First-principles data

1. Sr2IrO3, (100)-cut slab, thickness ≈ 7 Å, indices referred to the ordered cell: PBEsol N(E) within ~0.2 eV of EF 0.423 states/eV per atom
2. NbRh(001) (P2/m, monoclinic), 18.0-Å-thick slab: LDA N(E) within ~0.2 eV of EF 1.031 states/eV per atom
3. YAg8 (I4/mmm, tetragonal): r2SCAN+SOC N(E) within ~0.2 eV of EF 0.395 states/eV per atom
4. Sc2Ag3Ga2 (Cmmm, orthorhombic): PBEsol N(E) within ~0.2 eV of EF 0.561 states/eV per atom, shear modulus (VRH average) 40.05 GPa, VRH Young's modulus 105.2 GPa, Poisson's ratio νH in the Hill approximation 0.314, longitudinal wave velocity of the polycrystalline aggregate 4.446 km s⁻¹, S-wave velocity of the polycrystalline material 2.317 km s⁻¹
5. AgZn2Ga (P4/mmm), (110) surface, 9.6 Å film: HISS (remark: doubtful) N(E) within ~0.2 eV of EF 0.182 states/eV per atom
6. Ti3W2Zn(110) (P4/mmm, tetragonal), 9.0-Å-thick slab: PBEsol N(E) within ~0.2 eV of EF 1.306 states/eV per atom
7. Y5Ru4Ni(110) (P4/mmm, tetragonal), 4.8-Å-thick slab: PBEsol (remark: doubtful) N(E) within ~0.2 eV of EF 0.771 states/eV per atom
8. Hf3Cr2N5(110) (I4/mmm, tetragonal), 8.8-Å-thick slab: r2SCAN+rVV10 N(E) within ~0.2 eV of EF 0.183 states/eV per atom, max. atomic spin moment ms 3.188 μB
9. NbCoNiAl (F-43m): v2-sregTM N(E) within ~0.2 eV of EF 0.782 states/eV per atom, average electron speed at the Fermi level 2.603 10⁵ m/s, spin polarization near the Fermi level -55.66 %, max. atomic spin moment ms 1.123 μB
10. Ni4Cu3(100) (I4/mmm, tetragonal), 3.7-Å-thick slab: r²SCAN N(E) within ~0.2 eV of EF 0.691 states/eV per atom, spin polarization near the Fermi level -55.44 %, max. atomic spin moment ms 0.893 μB
11. Hf4MoPd(110) (P4/mmm, tetragonal), 9.4-Å-thick slab: rev-vdW-DF2 N(E) within ~0.2 eV of EF 1.161 states/eV per atom
12. Nb5Mo3(110) (P4/mmm, tetragonal), 9.1-Å-thick slab: r²SCAN N(E) within ~0.2 eV of EF 0.875 states/eV per atom
13. RuNi4Al5(101) (P4/mmm, tetragonal), 11.4-Å-thick slab: OFR2 N(E) within ~0.2 eV of EF 0.568 states/eV per atom
14. RuZn3 (I4/mmm, tetragonal): PBEsol N(E) within ~0.2 eV of EF 0.471 states/eV per atom
15. Hf4RhCu(110) (P4/mmm, tetragonal), 9.0-Å-thick slab: BEEF-vdW N(E) within ~0.2 eV of EF 0.801 states/eV per atom
16. CaYS2(110) (P4/mmm, tetragonal), 5.5-Å-thick slab: HSE06 N(E) within ~0.2 eV of EF 0.228 states/eV per atom
17. CaRh2GaSi(100) (I4mm, tetragonal), 4.1-Å-thick slab: PBEsol N(E) within ~0.2 eV of EF 0.744 states/eV per atom
18. Pd2Au2Bi, (100)-cut slab, film thickness ~14 Å, plane indexed on the ordered lattice, Pt replacing the outermost Au atoms: HSE06 (remark: doubtful: the cells may differ in a second way, such as a distortion that only some of them made, so their differences needn't come from the stated change) N(E) within ~0.2 eV of EF 0.382 states/eV per atom
19. TiPdGe (P-6m2): PBEsol N(E) within ~0.2 eV of EF 0.552 states/eV per atom, average electron speed at the Fermi level 3.490 10⁵ m/s
20. Mg6CuZn (I4/mmm): PBEsol N(E) within ~0.2 eV of EF 0.375 states/eV per atom, shear modulus (VRH average) 18.53 GPa, VRH Young's modulus 49.02 GPa, second-order elastic constant C11 84.89 GPa, second-order elastic constant C12 15.65 GPa, second-order elastic constant C13 42.33 GPa
21. Hf4AlC2Se (P-6m2), (11-20) surface, 8.3 Å film: HSE06 N(E) within ~0.2 eV of EF 0.379 states/eV per atom
22. Hf2NbWC4(010) (C2/m, monoclinic), 4.7-Å-thick slab: TASK N(E) within ~0.2 eV of EF 0.295 states/eV per atom
23. Nb3Au(110) (P4/mmm, tetragonal), 4.8-Å-thick slab: HISS (remark: doubtful) N(E) within ~0.2 eV of EF 0.824 states/eV per atom
24. Pt4Cu5Ge (P-1, triclinic): N12 N(E) within ~0.2 eV of EF 0.305 states/eV per atom
25. TiAl2 (Pmmn, orthorhombic): WC N(E) within ~0.2 eV of EF 0.716 states/eV per atom
26. HfAuAl(11-20) (P63/mmc, hexagonal), 6.7-Å-thick slab: SCAN+rVV10 N(E) within ~0.2 eV of EF 0.782 states/eV per atom
27. Sc2ZrN3 (P-3m1): HSE06 N(E) within ~0.2 eV of EF 0.139 states/eV per atom
28. TaRu(110) (Cmmm, orthorhombic), 9.0-Å-thick slab: r2SCAN+rVV10 N(E) within ~0.2 eV of EF 0.530 states/eV per atom
29. Ti5Pt4Pd (P4/mmm, tetragonal): HSE06 N(E) within ~0.2 eV of EF 0.799 states/eV per atom
30. W3Ag(010) (Immm, orthorhombic), 6.6-Å-thick slab: optB88-vdW N(E) within ~0.2 eV of EF 0.997 states/eV per atom
31. Ni3CuSn3 (Cm), (010) surface, 10.1 Å film: r²SCAN N(E) within ~0.2 eV of EF 0.659 states/eV per atom
32. PtZn3(100) (Pmmn, orthorhombic), 6.5-Å-thick slab: PBEsol N(E) within ~0.2 eV of EF 0.366 states/eV per atom